Simulation summary

The complex formed by Si incorporated on the Al sublattice and O incorporated on the N sublattice in wurtzite AlN (charge -1, spin 1/2, about Cs symmetry, nucleus: Al with 4 N at 1.88 to 1.90 Å, 3.26 Å from the atom with the most spin, mean of 2 alike) was studied in PBEsol on HSE06 geometries, where its ²⁷Al C$_{Q}$ equals 2.07 MHz and its Voronoi spin population of the atom equals 0.013 electrons.
The complex formed by an O vacancy and Hf incorporated on the Al sublattice in theta-Al$_{2}$O$_{3}$ (charge 0, spin 1/2, on the Al site with 6 O at a mean 1.93 Å and the O site with 3 Al at a mean 1.79 Å, about Cs symmetry, nucleus: Al with 4 O at 1.74 to 1.80 Å, 5.07 Å from the atom with the most spin, mean of 2 alike) was studied in PBEsol on HSE06 geometries, where its ²⁷Al C$_{Q}$ equals 5.24 MHz and its Voronoi spin population of the atom equals 0.004 electrons.